DFT results

formula  symmetry  case  theory  result
Co6PdPt  Fm-3m  (111) surface  r2SCAN  surface energy γ 2.01 J m⁻²
NbVS$_{3}$  P312  -  r2SCAN+rVV10  ρ$_{calc}$ 4.61 g cm⁻³; formation energy ΔE$_{cp}$ relative to the most competing phases 9 meV atom⁻¹; E$_{coh}$ 5.55 eV per atom; density of states at the Fermi energy 0.12 per eV per atom
pyrite-type nickel diselenide  -  -  r2SCAN+rVV10  maximum local magnetic moment 1.19 μB; saturation magnetic polarisation J$_{s}$ 0.00 T; unsigned degree of spin polarisation at E$_{F}$ 0.00 %
Fe$_{4}$Pt  R$\bar{3}$m  -  r2SCAN  E$_{f}$ -0.17 eV per atom